AcCs2Br5 (P21/m, No. 11) | DFT-HSE06 | calculated smallest valence-to-conduction band separation at the same k-point: 5.49 eV
VPt3O8 (C2/m, No. 12) | DFT-r2SCAN | density: 10.02 g/cc | formation energy ΔE_cp relative to the most competing phases: 12 meV atom⁻¹ | E_coh: 4.85 eV per atom
Al2K3F9 (P4/mmm, No. 123) | DFT-r2SCAN | density: 2.86 g/cc | formation energy ΔE_cp relative to the most competing phases: 69 meV atom⁻¹ | E_coh: 4.76 eV per atom
Co3(BO3)2 (C2) | r2SCAN+U | site magnetic moment (max.): 2.63 μ_B | saturation magnetisation μ_0M_s: 0.00 T | energy gain of the FM state over the most stable alternative spin configuration: -10 meV per magnetic atom
ZnS (Pm-3n, No. 223) | r2SCANh | calculated VBM–CBM gap: 3.21 eV; vs measured: ZnS (phase not stated): band gap 3.7 eV (298 K)
K2NaInAs2 (Ibam) | r2SCAN+rVV10 | B_0: 25 GPa
SnK2Br6 (P-4, No. 81) | r2SCAN+rVV10 | net magnetic moment μ: 0.00 μB/atom
Cu2O3 (Fdd2) | r2SCAN+rVV10 | B_0: 129 GPa
Co3Gd2As (R-3m, No. 166) | DFT-r2SCAN | calculated VBM–CBM gap: 0.00 eV
cubic perovskite SrSiO3, without spin polarization | DFT-PBE | modulus of elasticity in shear: 144 GPa | Young's modulus: 349 GPa
CrAl2Zn3O8 (C2/m, No. 12) | r2SCANh | r2SCANh band gap: 1.29 eV | minimum direct gap minus fundamental gap from r2SCANh: 0.11 eV
MgMnGe (P-62m) | DFT-r2SCAN | net magnetic moment μ: 0.00 μB/atom
FeGd2B6 (Pmma, No. 51) | DFT-PBE | density: 7.61 g/cc | E_coh: 6.05 eV per atom | DOS at the Fermi level: 0.09 per eV per atom
RbHgAs (P63/mmc) | r2SCAN+rVV10 | atomic volume: 31.4 Å3/atom
Sb2AsTe2 (C2/m, No. 12) | r2SCAN+rVV10 | E_f: -0.06 eV per atom
HfMnO3 (R-3, No. 148) | DFT-PBE | net magnetic moment μ: 0.00 μB/atom